Within r2SCAN+rVV10, La3Bi2Se (Immm) is found to have a band centre from the Fermi level (filled shells, Bi 6p) of -2.35 eV, an electrons per atom (filled shells, Se 4p) of 4.6 and a band centre from the Fermi level (filled shells, Se 4p) of -4.19 eV.